Simulation summary

At the r²SCAN level, a (110)-oriented surface of CuBSe2 in C2/m (terminated by half a layer of Cu over Se) shows a tensile surface stress averaged over directions of 0.3 N/m.
At the r²SCAN level, a (10-14)-oriented surface of calcite-type ScBO3 (terminated by O over ScBO, from the bulk band edges) shows an electron affinity of 2.8 eV.